missing Si atom near the SiO2/4H-SiC(1-100) interface, 2.8 Å inside the 4H-SiC as measured from interface 1, site with 4 bonds to C / HSE06 (remark: one site in one model; this method missed its lab check) / Et − Ev (-1/-2), 4H-SiC 2.28 eV / ε(-1/-2) relative to the conduction band minimum of 4H-SiC, measured downward 0.86 eV / (-1/-2) charge transition level above the VBM of amorphous SiO2 4.43 eV / CTL (-1/-2) depth below the a-SiO2 CBM 3.04 eV / Et − Ev (-2/-3), 4H-SiC 2.89 eV / ε(-2/-3) relative to the conduction band minimum of 4H-SiC, measured downward 0.24 eV